First-principles data

| Formula | Case | Method | Remark | Result |
|---|---|---|---|---|
| amorphous indium-zinc oxide (2:1 In:Zn) | O atom (of a hydroxyl; neighbours In at 2.19 Å (which has 6 O), In at 2.23 Å (5 O), In at 2.23 Å (5 O); H at 0.986 Å; 0.99 Å from the defect) at interstitial H (charge +1; as a hydroxyl; nearest metals Zn at 2.3 Å, In at 2.6 Å, In at 2.7 Å, In at 2.7 Å and In at 2.8 Å) | LAK on r2SCAN geometries | such values missed their lab check; a learned potential made the glass; the structure isn't a minimum in HSE06 | C_Q(¹⁷O) -5.50 MHz; quadrupole asymmetry parameter η 0.56 |
| amorphous indium-gallium oxide (1:5 In:Ga) | O atom (bonded to 1 In and 2 Ga; 2.21 Å from the defect) (the lower in coupling of 2 such) at an O vacancy (charge +2; the missing O was bonded to 3 Ga; nearest metals Ga at 1.8 Å, Ga at 1.9 Å, Ga at 3.3 Å, Ga at 3.5 Å and Ga at 3.6 Å) | LAK on r2SCAN geometries | such values missed their lab check; a learned potential made the glass; includes a lasting rearrangement of the glass; the sign means little, as η is near 1 | C_Q(¹⁷O) -2.90 MHz |